Ba₃La (P6̄m2, hexagonal) by DFT (LDA) => lowest optical phonon at the zone centre (negative if imaginary) 25.42 cm⁻¹